Computed values

Calculations on the band of the As-H stretch of AsH2 bonded to Ge (the higher in wavenumber of 2 such; one mode per cell) at the reacting site after the step AsH3(g) → AsH2* + H* (at neighbouring atoms of two dimers in one row (bare Ge and bare Ge)) on (2×1) reconstruction of clean Si(001) (slab model with a cell area of 2.4 nm²) with rev-vdW-DF2 (remark: not checked against measurements; the product may have lower forms) yield a surface-normal component of the infrared intensity per cell of 3.4 km/mol.

With PBEsol, we obtain for the band of the bend of OH bonded to two Hf (mixed with the Hf-O stretch of OH bonded to two Hf; the lower in wavenumber of 2 such; one mode per cell) at the reacting site after the step Hf-O-H* + HfCl4 → Hf-O-HfCl3* + HCl (earlier: HfCl4 binds at O-H and loses Cl as HCl, then H2O replaces the grafted group's Cl with OH, releasing HCl (three times)) on alpha-cristobalite SiO2 (101) surface carrying 4.9 × 10¹⁴ single silanols/cm² (slab model with a cell area of 1.6 nm²) (remark: not checked against measurements; the product may have lower forms; rough, from few k-points) an IIR per cell (in-plane, x + y) of 90 km/mol.